Computed values

According to GGA-PBEsol, the (110) surface of RuSn4 [Ccce] (8.2 Å film) has a surface energy of 0.9 J/m². At the r²SCAN+SOC level, NbZr4C4(001) [I4/m] (7.0 Å slab) (remark: doubtful: it includes the strain energy of another functional's geometry) shows a surface energy of 1.7 J/m². At the GGA-PBEsol level, RhIrW2(100) [I4/mmm] (3.9 Å slab) shows a surface energy of 3.4 J/m². According to r²SCAN+rVV10, MnBaAs2O8(100) [C2/m] (8.1 Å slab) (remark: not the ground state) has a surface energy of 1.5 J/m². At the GGA-PBEsol level, InMo3S3(0001) [P63/m] (11.1 Å slab) (remark: doubtful: the cells may differ in a second way, such as a distortion that only some of them made, so their differences needn't come from the stated change) shows a surface energy of 1.1 J/m². At the vdW-DF3-opt2 level, W3V3Ge2(10-10) [R32] (9.8 Å slab) (remark: doubtful: it includes the strain energy of another functional's geometry) shows a surface energy of 2.9 J/m². According to GGA-PBEsol, the (11-20) surface of KCuSe [P63/mmc] (6.2 Å film) has a surface energy of 0.4 J/m². At the SevenNet-l3i5 (machine-learned potential) level, the (100) surface of InB4Sb5 [Imm2] (5.6 Å film) shows a surface energy of 0.4 J/m². According to r²SCAN+SOC, Sn6Rh4Ba(001) [I-42m] (4.8 Å slab) (remark: doubtful: it includes the strain energy of another functional's geometry) has a surface energy of 1.0 J/m². At the DFT-LDA level, InZnAsTe(11-20) [R3m] (4.3 Å slab) (remark: doubtful: it includes the strain energy of another functional's geometry) shows a surface energy of 0.5 J/m². At the BEEF-vdW level, the (100) surface of CaAuInGa [C2/m] (10.4 Å film) (remark: doubtful: it includes the strain energy of another functional's geometry) shows a surface energy of 0.7 J/m². At the PET-OMat-S (machine-learned potential) level, Al4AgNiCo2(100) [Cmmm] (15.1 Å slab) shows a surface energy of 1.7 J/m². According to GGA-PBEsol, Y6Mg2C(110) [C2/m] (11.4 Å slab) has a surface energy of 1.0 J/m². At the MACE-MPA-0 (machine-learned potential) level, Al5AgW2Ti(010) [Fmm2] (13.5 Å slab) shows a surface energy of 2.0 J/m². At the r2SCAN meta-GGA level, the (100) surface of Cu3Sn [I4/mmm] (5.7 Å film) shows a surface energy of 1.2 J/m². According to r2SCAN meta-GGA, the (101) surface of SrGaAlSe4 [P4/nbm] (9.6 Å film) has a surface energy of 0.6 J/m².